At the TPSS level, CuPt-ordered In$_{0.5}$Ga$_{0.5}$Sb ((0001) biaxial strain, ε = -1.2%) shows an energy relative to the unstrained structure of 2.982 meV atom⁻¹ and a ⟨σ$_∥$⟩ (tension positive) of -1.139 GPa.

At the PET-OMAD-S (machine-learned potential) level, NiTiGeSi (Pmn2$_1$, No. 31) ([001]–[100] shear strain: +4.5%) shows an energy relative to the unstrained structure of 3.345 meV atom⁻¹ and a σ$_{shear}$ of 1.888 GPa.